Computed values

Within DFT-r2SCAN, Y₄Ir₇Si₆ (#229) is found to have a total DOS at the Fermi energy calculated with SOC of 0.38 per eV per atom and a binding energy per atom relative to free atoms (SOC included) of 6.31 eV per atom. Within r²SCAN+rVV10, C₄H₆CdClN₂O₄P (#2) is found to have a modulus of the chlorine nuclear quadrupole coupling e²Qq/h of 12.4 MHz and a highest ν_NQR(Cl) of 6.93 MHz. Mg₄Pt₂In₃ (#12) was studied in DFT-r2SCAN, where its computed band-gap energy (incl. SOC) equals 0.00 eV. ScMgAg (#107) was studied in DFT-r2SCAN, where its unscreened Drude ħω_p equals 5.29 eV, its energy of the lowest-lying plasmon equals 11.04 eV, its −Re(ε)/Im(ε) at a wavelength of 633 nm equals 0.12, its solar absorptivity of the opaque material equals 39 %, its fraction of daylight transmitted by a 10-nm-thick film equals 36 % and its hyperbolic bandwidth equals 0.00 eV. HfNi₉Ge₂ (#123) was studied in DFT-r2SCAN, where its real permittivity ε′ at 633 nm equals -11 and its imaginary part of the dielectric function at 633 nm equals 26. Ba₂PrSbO₆ (#225) was studied in DFT-r2SCAN, where its mean Bader charge on barium atoms equals 1.59 e, its mean Bader charge on praseodymium atoms equals 2.18 e, its mean Bader charge on antimony atoms equals 3.05 e and its mean Bader charge on oxygen atoms equals -1.40 e. Mo₅As₄ (#87) was studied in DFT-r2SCAN, where its real permittivity ε′ at 633 nm equals 6.4 and its imaginary part of the dielectric function at 633 nm equals 20. Within DFT-HSE06, Na₂CdUTe₄ (#10) is found to have a computed band gap of 1.6 eV. MnCu₁₅Au₄ (#123) was studied in DFT-r2SCAN, where its mean Bader charge on manganese atoms equals 0.70 e, its mean Bader charge on copper atoms equals 0.11 e and its mean Bader charge on gold atoms equals -0.59 e. Cs3Ba(AsO4)2 (C2/m) was studied in DFT-r2SCAN, where its number of 4p electrons per arsenic atom in filled states equals 1.2, its barycentre of the filled part of the As 4p band referenced to the valence band edge Ev equals -3.64 eV, its number of 2p electrons per oxygen atom in filled states equals 5.0 and its barycentre of the filled part of the O 2p band referenced to the valence band edge Ev equals -1.49 eV. Within DFT-r2SCAN, Pr₂Zn₆Ge₃ (#189) is found to have a Drude plasma frequency of 1.75 eV, a vF,rms of 4.17 ×10⁵ m/s, a ρλ of 73.3 ×10⁻¹⁶ Ω m², a lowest free-carrier plasma energy of 1.60 eV, a max. plasma freq. of 2.02 eV and a ρ × λ (best axis) of 59.1 ×10⁻¹⁶ Ω m². Within DFT-r2SCAN, MoNi₁₄Ge (#123) is found to have a formation enthalpy of 0.0 eV per atom.